1. In2ZrF6 (C2/m, no. 12), fluorine-site oxygen (O_F) (site 1 of 2), 1-in-18 replacement: HISS (remark: doubtful) calculated maximum gap around the Fermi energy 1.483 eV
2. Rb2TeBr4I2 (I4/m), Cl substituting for Br, 1 in 20: HSE06 calculated maximum gap around the Fermi energy 2.471 eV, calculated highest occupied to lowest unoccupied eigenvalue gap 2.471 eV
3. ordered BaS0.25Se0.75 (R-3m, no. 166): LDA calculated maximum gap around the Fermi energy 2.179 eV, calculated highest occupied to lowest unoccupied eigenvalue gap 2.179 eV
4. Sc3GaAl2N6 (Pm, no. 6), neutral antisite scandium on the aluminum sublattice (Sc_Al) (site 2 of 2), 24-site supercell: DD-RSH-CAM+SOC calculated maximum gap around the Fermi energy 2.265 eV, calculated highest occupied to lowest unoccupied eigenvalue gap 2.265 eV
5. Cd4Hg3S6Se (P1, no. 1): HSE06 calculated maximum gap around the Fermi energy 1.116 eV, calculated highest occupied to lowest unoccupied eigenvalue gap 1.116 eV
6. trigonal GST-147, antimony-site rhenium (Re_Sb) (site 1 of 2), 1-in-12 replacement: sX-LDA (remark: doubtful) calculated maximum gap around the Fermi energy 0.211 eV, total spin magnetic moment of the cell 0.000 μB, highest spin magnetic moment among all atomic sites 0.001 μB [expt.: GeSb4Te7 (amorphous): optical gap = 0.5 eV (film, optical transmission)]
7. Rb2NaP (P6_3/mmc, no. 194), neutral phosphorus monovacancy (V_P), 32-site supercell: DD-r2SCANH (remark: doubtful) calculated maximum gap around the Fermi energy 0.532 eV, calculated highest occupied to lowest unoccupied eigenvalue gap 0.000 eV, total spin magnetic moment of the cell 0.500 μB, highest spin magnetic moment among all atomic sites 0.009 μB
8. Li2RhO2F (P-3m1, no. 164), neutral rhodium monovacancy (V_Rh), 54-site supercell: LDA calculated maximum gap around the Fermi energy 1.239 eV, calculated highest occupied to lowest unoccupied eigenvalue gap 0.205 eV